Simulation summary

Calculations on sodium hydrogen selenide (No. 11) with CAM-B3LYP yield a calculated Eg of 6.27 eV.